Within r2SCAN, the (100) surface plane of NRuW in P4/nmm (film thickness 4.2 Å) is found to have a DOS within ~0.2 eV of E_F of 0.627 states/eV per atom.
Within LDA, Pb_Sb in chalcostibite copper antimony disulfide (1 out of 8) (remark: doubtful: it includes the strain energy of another functional's geometry) is found to have an energy of substitution of -0.05 eV.
Within PET-OMat-S+D3(BJ) (machine-learned potential), Zn substituting for Ga (next to 1 Ga and 3 Te) in Ga2TeSe in P63mc (1 in 16) is found to have an energy of substitution of 0.54 eV.
Within PBE, ordered Mg2Si0.5Ge0.5 in P4/mmm is found to have a unit-cell parameter a of 4.516 angstrom, a lattice parameter c of 6.387 angstrom, a crystal density of 2.523 g cm⁻³, an avg. NN distance r_NN of 2.762 angstrom and an average distance from Ge to its 8 nearest neighbors of 2.771 angstrom.
The (010) surface plane of ordered Ge0.5Si0.5O2 in Cmmm (film thickness 6.2 Å) was studied in PBEsol (remark: doubtful: it includes the strain energy of another functional's geometry), where its surface energy σ equals 0.97 J m⁻².
Ge substituting for Ga in zinc-blende GaP in F-43m (1 in 16) was studied in PBE, where its energy of substitution equals 1.68 eV.
Within PBE, R8 germanium is found to have a DOS within ~0.4 eV of E_F of 0.174 states/eV per atom.
Within r2SCAN+rVV10, the (10-10) surface of VMoN2 in P-3m1 (9.6 Å film) is found to have a DOS within ~0.2 eV of E_F of 0.480 states/eV per atom.
Within r2SCAN, BGaP2 in R3m is found to have a unit-cell parameter a of 3.528 angstrom and a lattice parameter c of 17.61 angstrom.
Neutral V_B in a sheet of boron nitride (BN) (32-atom host supercell, N-rich regime) was studied in RPBE, where its E_form equals 7.45 eV.
Within PET-OMAD-S (machine-learned potential), SnGe3 in Fmm2 is found to have a Debye temperature from elastic constants of 220.2 K.
Pb_Ga (next to 3 As and 1 Sb) in AsGa2InSb2 in P3m1 (1 out of 8) was studied in PBEsol, where its energy of substitution equals 0.74 eV.
The (110) surface plane of lithium nitride hydride (Li4NH) in I41/a (film thickness 6.8 Å) was studied in RPBE, where its calculated electronic band gap equals 1.89 eV.
Within PBE, a (100) film of ordered MoSi0.5Ge0.5 (around 10 angstroms thick, outermost molybdenum swapped out for niobium) is found to have an E_vac − E_F of 3.86 eV.
Au_Co in CoHfNiSi2 in I-4m2 (x_Au = 11.1%) was studied in PBEsol (remark: doubtful), where its total magnetization of the cell equals 3.578 Bohr magnetons.
Ni_Co in CoFeMn2 in P4mm (x_Ni = 12.5%) was studied in PBE, where its unit-cell parameter a equals 2.812 angstrom, its lattice parameter c equals 5.793 angstrom, its ⟨d⟩ from the doped site to its 8 NNs equals 2.479 angstrom and its atomic volume change ΔΩ/Ω_0 equals 0.115 %.
The (11-20) surface plane of CdPbSTe in R3m (film thickness 8.4 Å) was studied in LDA, where its valence band maximum below the vacuum level equals 5.12 eV.
A sheet of CdCl2-type cadmium bromide (layer count 1) was studied in r2SCAN+D3(BJ), where its avg. NN distance r_NN equals 2.787 angstrom, its out-of-plane distance between the outermost atoms equals 3.143 angstrom and its unit-cell parameter a equals 3.986 angstrom.
Pt2Si3 in P63/mmc was studied in PBEsol, where its heat of formation equals -0.59 eV atom⁻¹.
CdMg2O4Zn in Pmm2 was studied in HSE03, where its calculated electronic band gap equals 2.65 eV.
The (101) surface plane of φ-AgIn2 in I4/mcm (film thickness 11.2 Å) was studied in PBE, where its surface energy σ equals 0.45 J m⁻².
The (001) surface plane of ordered W0.5Mo0.5 in Imma (film thickness 9.0 Å) was studied in PBE, where its avg. NN distance r_NN equals 2.676 angstrom, its film thickness (nucleus to nucleus) equals 6.630 angstrom and its shortest nearest-neighbor distance equals 2.658 angstrom.
Within PBEsol, CdMg3S2Se2 in Cmm2 is found to have a mean atomic volume of 24.8 A^3/atom.
Within optB88-vdW, the (100) surface plane of CN4Si2 in Aea2 (film thickness 8.3 Å) (remark: doubtful: it includes the strain energy of another functional's geometry) is found to have a surface energy σ of 1.43 J m⁻².